Computed values

Within ωB97X-D3(BJ), gaseous CFClI2 (name: chlorofluorodiiodomethane) is found to have a C-F distance of 1.349 Å, a C-Cl distance of 1.754 Å, a C-I distance (center to ligand) of 2.129 Å, a Cl-C-F angle of 108 degrees, a smallest Cl-C-I angle of 110 degrees and a largest Cl-C-I angle of 111 degrees.